Calculated properties

* BaZrO3(110)/NiSi2(110): r²SCAN+rVV10 (remark: it rests on a soft mode; this method missed its lab check) out-of-plane static dielectric constant of the film 48.6
* Fd-3m C(100) on P4/mmm TiAl(110), which rearranged: r²SCAN+rVV10 (remark: this method missed its lab check) out-of-plane static dielectric constant of the film 5.81